DFT results

## Ga2ZnAu2 [No. 194], Cd_{Au} center, 1 of 12 replaced
optB88-vdW results
remark: doubtful: it includes the strain energy of another functional's geometry
ΔE_sub: 0.80 eV

## Pd3AuZn4 [P4/mmm], (110) surface, 8.2 Å film
HSE06 results
work function: 4.53 eV

## LuSF [No. 166]
PBEsol results
calculated E_g^dir: 3.010 eV

## AgScF4 [No. 14]
PET-MAD-S 1.6+D3(BJ) (machine-learned potential) results
cell volume per atom: 14.0 Å³/atom

## InZnLaCa [No. 216], (110) slab, 10.7 Å thin film
PET-OMAD-S (machine-learned potential) results
γ_surf: 0.65 J/m²

## TaMo2 [P4/mmm], (110) surface, 6.7 Å film
WC results
work function: 4.45 eV

## NpS2 [No. 129], (001) slab, 14.9 Å thin film
HISS results
remark: doubtful: this k-mesh is coarse for a metal
work function: 5.65 eV

## Sn3Ru2Fe [No. 74]
MS-B86bl results
magnetization M: 0.52 Bohr magnetons per atom

## In2CdGeN4 [No. 121]
HSEsol results
CBM effective mass: 0.12 m_0

## Ni2Ge3O8 [C2/m], (110) surface, 14.6 Å film
r²SCAN+rVV10 results
maximum local spin moment: 1.677 μ_B

## In2ScYN4 [No. 119], (100) slab, 11.8 Å thin film
WC results
remark: doubtful: it includes the strain energy of another functional's geometry
γ_surf: 1.03 J/m²

## AlPSiS [No. 156], freestanding sheet, 3-layer
HLE16 results
remark: doubtful
EA: 6.82 eV

## In2Ag2Au3 [No. 12]
MS-PBEl results
remark: doubtful: it includes the strain energy of another functional's geometry
ΔE_f: -0.11 eV/atom

## Sn4S5Te3 [Pm], neutral Sn vacancy (site 2 of 4), 24-atom cell, from the pure elements
r²SCAN results
remark: doubtful: it includes the strain energy of another functional's geometry
formation energy: 2.06 eV

## Sc2CuSe [P21/m], S substituting for Se, 1 in 8
BEEF-vdW results
remark: doubtful: it includes the strain energy of another functional's geometry
ΔE_sub: -0.67 eV

## GaNi2La2 [No. 15], (010) slab, 11.0 Å thin film
MACE-MPA-0 (machine-learned potential) results
γ_surf: 0.96 J/m²